Simulation summary

We ran DFT (PBEsol) on MnSe in R-3m (-1% biaxial strain in the (11-20) plane) and found that its computed band gap is 0.25 eV. As measured, unstrained MnSe (NaCl type, Fm-3m) has a band gap of 2.5 eV.
We ran DFT (PBEsol) on Be in P6_3/mmc, no. 194 ((0001)-plane biaxial strain: +1.6%) and found that its lowest zone-centre optic mode frequency (negative when imaginary) is 468.9 cm⁻¹.